Simulation summary

formula; space group; case; theory; remark; result
breaking of the silicon-oxygen (Si-O) bond of Si(CF₃)(OH)₂-OSiH₃, a cluster model of a low-k film or a silane monolayer, by HF in water; -; 3 additional explicit waters, etchant concentration 1 mol/L, associative mechanism, alternative to the lowest-energy path located; LC-ωPBE-D3(BJ)/SMD//B3LYP-D4; this method missed its lab check; Gibbs free energy barrier at 25 °C (largest rise from the reactants or any preceding minimum) 37.6 kJ/mol
non-crystalline In–Ga–Zn oxide with [In]:[Ga]:[Zn] = 10:1:1; -; O atom (bonded to 3 In and 1 Zn at 2.05 to 2.40 Å), melt-quench model no. 6, without defects; LAK on r2SCAN geometries; "such values missed their lab check; a learned potential made the glass"; C_Q (e²qQ/h) of ¹⁷O -2.36 MHz
m-ZrO₂; -; N dopant on an O site adjacent to a N dopant on an O site (NO–NO), charge -1, spin 1/2, on the O site with 4 Zr at a mean 2.21 Å and the O site with 4 Zr at a mean 2.21 Å, about Ci symmetry, nucleus: Zr with 6 O at 2.07 to 2.27 Å and 1 N at 2.27 Å, 2.27 Å from the atom with the most spin, mean of 2 alike; PBEsol on HSE06 geometries; this charge is never the stable one; "⁹¹Zr quadrupole coupling constant CQ -19.3 MHz; net spin within the atom's Voronoi cell 0.010 electrons"
3C-SiC; No. 216; O dopant on a C site adjacent to a C-on-Si antisite defect (OC–CSi), 3C polytype, charge +1, spin 1/2, about C3v symmetry, nucleus: C with 1 C at 1.56 Å and 3 Si at 1.92 to 1.94 Å, 1.56 Å from the atom with the most spin, mean of 3 alike; HSE; -; "¹³C Fermi contact term a -16.5 MHz; anisotropic ¹³C HFC A_aniso (A∥ = A_iso + 2A_aniso) 1.31 MHz; net spin within the atom's Voronoi cell 0.013 electrons; s-projected spin magnetization within the atom's PAW sphere -0.003 electrons; p-orbital spin population in the atom's PAW sphere -0.008 electrons"
(101)-oriented alpha-cristobalite SiO₂ with a silanol number of 4.9 OH/nm2 (all single silanols); -; "reaction O-BMe2* + NH3 → O-BMe(NH2)* + CH4 (co-reactant's ligand exchange; following O-H* + BMe3 → O-BMe2* + CH4; the grafted B is bonded to one O of the surface), simulation box cross-sectional area: 1.63 nm2"; HSE06-D3(BJ)//r2SCAN+rVV10 with a CCSD(T) cluster correction; not checked against measurements; "adsorption energy prior to reaction (negative values indicate binding) -1.01 eV; energy of the separated products relative to the separated reactants -1.26 eV; ΔE (separated reactants → adsorbed products, before desorption) -1.45 eV; desorption energy of the gas-phase product 0.19 eV"
Si₂Cl₆/θ-TaN(0001), bare Ta termination; -; coverage 1.12 per nm², reacted: split into Si2 (on Ta) and 6 × Cl (on Ta), 6 Si-Cl bonds opened; r2SCAN+rVV10; "this method missed its lab check; the surface is metastable, as it has a lower form; other products may be lower"; reactive chemisorption energy, gas-phase reference (negative = exothermic) -11.11 eV
silicon (100) surface in the 2×1 reconstruction with one chlorine atom at each end of every dimer; -; "etch step (*Si)2(*SiCl)CCl + Cl2(g) → (*Si)2CCl2 + *SiCl2 (Cl2 breaking the C-Si dimer bond; C in place of the reacting Si atom), simulation box with 1.18 nm² in-plane area"; r2SCAN+rVV10; its k-points omit Γ, so the gap may be too wide; "calculated HOMO–LUMO gap of the thin slab before the step, including surface states 1.45 eV; calculated band gap Eg of the thin slab after reaction (surface states included, any gas-phase product removed) 1.52 eV"
α-Al₂O₃; -; Zn dopant on an Al site adjacent to an Y dopant on an Al site (ZnAl–YAl), charge -1, atom: Y with 6 O at 2.04 to 2.33 Å, part of the defect; r²SCAN; -; QTAIM atomic charge of Y in the ground state 2.18 e